Simulation summary

intermetallic TiCrIr6 (P4/mmm) was studied in r2SCAN (remark: doubtful), where its μ<sub>orb</sub> of the most magnetic element equals 0.018 μ_B.

CuAgSbO<sub>3</sub> (Pc) (at 5 GPa) was studied in HSE06, where its computed minimum vertical band gap equals 2.648 eV.

When InAs (6-coordinate, Fm-3m) is measured, the bulk modulus is 40.6 GPa (high-pressure phase). Within vdW-DF-C09, NaCl-type indium arsenide (at 1 GPa) is found to have a K<sub>0</sub> of 72 GPa.

Within r2SCAN, Cu<sub>2</sub>ZnGeTe<sub>4</sub> (Aem2) is found to have an E<sub>form</sub> of -0.19 eV per atom.

Al3NO7 (R3m) was studied in MACE-MPA-0 (machine-learned potential) (remark: without LO-TO splitting), where its ω<sub>max</sub>(Γ) equals 1356 cm-1.

Within PBEsol, CuCo2Sn2 (Pmma) (-0.8% biaxial strain in the (100) plane) is found to have an average volume per atom of 14.7 Å3/atom.

Within SevenNet-l3i5 (machine-learned potential), GdPd<sub>2</sub>In<sub>3</sub> intermetallic (P6/mmm) is found to have an isotropic shear modulus μ (Hill approximation) of 28.10 GPa, an E<sub>VRH</sub> of 76.66 GPa, an elastic stiffness constant C<sub>11</sub> of 121.3 GPa, an elastic stiffness constant C<sub>12</sub> of 72.22 GPa, an elastic stiffness constant C<sub>13</sub> of 75.30 GPa and an elastic stiffness constant C<sub>33</sub> of 171.3 GPa.

Fe<sub>2</sub>PtNi<sub>3</sub> intermetallic (P4/mmm) (-1.6% biaxial strain in the (001) plane) was studied in PBEsol, where its average volume per atom equals 11.4 Å3/atom.

In experiments on SnS (Pnma), the formation enthalpy is -101.8 kJ/mol (298 K). beta-SnS (Cmcm) was studied in r2SCAN (remark: doubtful: it includes the strain energy of another functional's geometry), where its E<sub>form</sub> equals -0.48 eV per atom.

Within vdW-DF, Mg4AuCu2Ga (R-3m) (remark: doubtful: it includes the strain energy of another functional's geometry) is found to have an E<sub>form</sub> of -0.25 eV per atom.

Experimentally, unstrained V (Im-3m) has a band gap of 0 eV (a metal, no gap). Within HSE06, bcc vanadium (-2% biaxial strain in the (111) plane) is found to have a computed energy gap of 0.00 eV.

Within r2SCAN, ordered W<sub>0.5</sub>Mo<sub>0.5</sub>O<sub>3</sub> (P4/mmm) (at 2.5 GPa) is found to have an average volume per atom of 13.6 Å3/atom.

Within rMS-RPBEl, In4B2P5Sb (P3m1) (remark: doubtful: it includes the strain energy of another functional's geometry) is found to have an E<sub>form</sub> of 0.20 eV per atom.

GaAlP2 (P3m1) (+1% biaxial strain in the (0001) plane) was studied in PET-MAD-S 1.6 (machine-learned potential), where its energy relative to the unstrained structure equals 2.380 meV/atom and its avg. in-plane stress (+ = tension) equals 1.838 GPa.

Cd<sub>3</sub>STe<sub>2</sub> (Imm2) (-2% biaxial strain in the (001) plane) was studied in r2SCAN, where its computed energy gap equals 0.94 eV.

Within r2SCAN, ordered AgCNSe<sub>0.5</sub>S<sub>0.5</sub> (Pm) (remark: doubtful: it includes the strain energy of another functional's geometry) is found to have an E<sub>form</sub> of 0.24 eV per atom.

Within HSE03+SOC, Au<sub>2</sub>InSn<sub>4</sub> intermetallic (R-3m) is found to have an average volume per atom of 25.7 Å3/atom.

Re<sub>5</sub>Ga intermetallic (Cmmm) was studied in MACE-MPA-0 (machine-learned potential), where its E<sub>form</sub> equals 0.15 eV per atom.

Within PBEsol, Ti<sub>2</sub>InSi (titanium indium silicide) (P4/mmm) is found to have a density of states within about 0.2 eV of the Fermi energy of 0.575 states/eV per atom, a ⟨v<sub>F</sub>⟩ of 3.356 10⁵ m/s, an isotropic shear modulus μ (Hill approximation) of 48.87 GPa, an E<sub>VRH</sub> of 129.5 GPa, an elastic stiffness constant C<sub>11</sub> of 220.2 GPa and an elastic stiffness constant C<sub>12</sub> of 68.64 GPa.

Within LDA, Ag<sub>2</sub>Sb<sub>2</sub>MnS<sub>6</sub> (C2/m) is found to have a density of states within about 0.4 eV of the Fermi energy of 0.403 states/eV per atom, a degree of spin polarisation around E<sub>F</sub> of 41.15 % and a highest spin moment of any atom of 3.742 μ_B.

Within PBEsol+D3, Cu<sub>2</sub>GaAsSe<sub>4</sub> (I-4) is found to have an E<sub>form</sub> of -0.14 eV per atom.

When NaAlSiO4 (phase not stated) is measured, the formation enthalpy is -2094.7 kJ/mol, or -3.1014 eV/atom (298 K). NaAlSiO<sub>4</sub> (C2) was studied in LDA (remark: doubtful: it includes the strain energy of another functional's geometry), where its E<sub>form</sub> equals -3.00 eV per atom.

Within HSE06, Ag<sub>2</sub>HgSiSe<sub>4</sub> (I-42m) (remark: doubtful: it includes the strain energy of another functional's geometry) is found to have an E<sub>form</sub> of -0.36 eV per atom.

Within PBEsol, YRhH<sub>6</sub> (yttrium rhodium hydride) (R-3m) (-2% uniaxial strain along [0001]) is found to have an average volume per atom of 7.8 Å3/atom.